DFT-r2SCAN run on PtMnBiO6 [P4_2nm] finished: electrons per atom (filled shells, Pt 5d) = 7.6, band centre from the Fermi level (filled shells, Pt 5d) = -4.38 eV, electrons per atom (filled shells, O 2p) = 4.9, band centre from the Fermi level (filled shells, O 2p) = -4.26 eV
r2SCAN+rVV10 run on C8H20Br4N2Pb [P21/c] finished: mean Bader charge (N) = -1.14 e, mean Bader charge (H) = 0.16 e, mean Bader charge (Pb) = 1.19 e, mean Bader charge (C) = 0.07 e, mean Bader charge (Br) = -0.68 e
DFT-HSE06 run on RbGe3TaO9 [P-6c2] finished: calculated band gap = 5.53 eV
r2SCAN+rVV10 run on NiSrSb [P-6m2] finished: nearest neighbours (Ni–Sb) = 2.49 Å, nearest neighbours (Sr–Ni) = 3.40 Å
DFT-r2SCAN run on Al9TaSc2 [P4/mmm] finished: quadrupole coupling size (Ta) = 595 MHz, highest NQR line (Ta) = 127 MHz
r2SCAN shifted to the HSE06 gap run on WLaO4Br [C2/m] finished: refractive index at 589 nm (along b) = 1.86, refractive index at 589 nm (at 3° from c) = 1.97, refractive index at 589 nm (nearly perpendicular to the bc plane) = 2.00
DFT-r2SCAN run on Ba2AgAu3Zn4 [P-4m2] finished: energy of formation = -0.47 eV/atom
DFT-r2SCAN run on LiAg3Ru2O6 [C2/m] finished: bulk modulus = 122 GPa
DFT-r2SCAN run on Co2DyGe2 [I4/mmm] finished: reflectance (450 nm) = 43 %, reflectance (550 nm) = 42 %, reflectance (633 nm) = 45 %, reflectance (650 nm) = 45 %
DFT-r2SCAN run on ordered Sr0.75Ca0.25Rh2 [R3m] finished: plasma frequency = 4.17 eV, rms Fermi velocity = 4.08 ×10⁵ m/s, resistivity times mean free path = 14.6 ×10⁻¹⁶ Ω m², lowest plasma frequency = 3.90 eV, highest plasma frequency = 4.29 eV, resistivity times mean free path along best axis = 13.9 ×10⁻¹⁶ Ω m²
DFT-r2SCAN run on MnB2H8 [P-4n2] finished: mean Bader charge (Mn) = 1.39 e, mean Bader charge (B) = 1.77 e, mean Bader charge (H) = -0.62 e
r2SCAN+rVV10 run on La8P4S3 [C2/m] finished: shear modulus = 41.5 GPa, Young's modulus = 105 GPa, Poisson ratio = 0.26, density = 5.25 g/cm³, hydrostatic bulk modulus = 72.7 GPa, universal anisotropy index = 0.94